Simulation summary

r2SCAN+rVV10 predicts that a bilayer of GaSe-type GaInS2 (S-In-Ga-S from the bottom) on PtSe2 in AbC CbbC stacking (stacking notation starts at the bottom, capitals mark anions, common in-plane lattice imposed on the layers) (remark: not checked against measurements) has an energy relative to AbC AccA stacking of 78.00 meV per unit cell, an interlayer spacing d (between the facing atomic planes) of 3.780 Å and an electrostatic potential step Δφ across the slab (vacuum above minus below) of 418.6 mV. rev-vdW-DF2 predicts that the reaction cyclo[CH2CH2CH2CH2CHCH]* → cyclo[CH2CH2CH2CHCHCH]* + H* on Mo/Si-terminated tetragonal MoSi2(110) (remark: not checked against measurements) has a reaction energy E_rxn, non-interacting separate adsorbates of 0.34 eV. optB86b-vdW predicts that a parallel bilayer of GaSe-type AlSe on PtSe2 midway between AbC AbbA and AbC BccB stacking (stacking notation starts at the bottom, capitals mark anions, common in-plane lattice imposed on the layers) (remark: not checked against measurements) has an electrostatic potential step Δφ across the slab (vacuum above minus below) of 197.6 mV. HSE06 predicts that the complex formed by a Hf dopant on a Ga site and interstitial O in monoclinic Ga2O3 (energetically preferred configuration in each charge state) (remark: the pair may not be bound; the supercell may bias an open shell's anisotropy; not checked against measurements) has a formation energy change ΔE_form at the VBM for defect charge +2 and a -1.5% hydrostatic change in cell volume of 269 meV, a formation energy change ΔE_form at the VBM for defect charge +2 and a +1.5% hydrostatic change in cell volume of -262 meV, a formation energy at -2% (001) biaxial strain relative to the unstrained crystal, charge state +2, Fermi level at the valence band maximum of 525 meV, a formation energy at +2% (001) biaxial strain relative to the unstrained crystal, charge state +2, Fermi level at the valence band maximum of -290 meV, a strain-induced shift in formation energy for charge state q = +2 with E_F at the valence band maximum, uniaxial stress along [100], ε = -1% of 20 meV and a strain-induced shift in formation energy for charge state q = +2 with E_F at the valence band maximum, uniaxial stress along [100], ε = +1% of -14 meV. PBEsol on r2SCAN+rVV10 geometries gives a slab model of the antipolar orthorhombic Pbca ZrO2 (001) surface (free-standing, 6 cation layers) (indexed on a 10.1 × 5.3 × 5.1 Å cell, bare, doped with 1 La for Zr and 1 interstitial H per 53 Å² cell, dopants in the middle layers) (remark: not checked against measurements; includes a rearrangement of a face) a solution energy E_sol referenced to h-La2O3, H2O and m-ZrO2 of 0.196 eV per La and a magnitude of the change in the vacuum-level step ΔE_vac due to doping of 0.44 eV. HSE06 predicts that Y-for-B substitution in a suspended h-BN monolayer (remark: such sites, shapes and spins missed their lab check) has a spin magnetic moment per supercell, charge state -1 of 1 μB, a shortest Y–N bond length, charge state -1 of 2.14 Å and a Bader partial charge on the Y atom, cell charge -1 of 1.28 e. LDA on r2SCAN+rVV10 geometries predicts that a free-standing (001) film of 6 cation layers cut from monoclinic (P21/c) ZrO2 (2×1 cell, bare, doped with 1 Zn for Zr and 1 O vacancy per 54 Å² cell, dopants in the outermost cation layer) (remark: the same calculation in r2SCAN+rVV10 missed its lab check; the doped film is only metastable with the dopants in the middle) has a ΔE_seg from the slab center, negative if favorable of -1.769 eV per Zn. r2SCAN+rVV10//rev-vdW-DF2 predicts that the reaction Ru(CO)5(g) + 3/2 AlH(CH3)2(g) → RuAl(s) + 1/2 Al(CH3)3(g) + 5 CO(g) + 3/2 CH4(g) (remark: this method missed its lab check, putting depositions too far uphill) has an electronic energy change of the reaction, ΔE of 0.38 eV, a free energy of reaction, ΔG_r, at 200 °C and a partial pressure of 1 bar for each gas of -2.35 eV, a free energy of reaction, ΔG_r, at 300 °C and a partial pressure of 1 bar for each gas of -2.90 eV and a free energy of reaction, ΔG_r, at 400 °C and a partial pressure of 1 bar for each gas of -3.44 eV.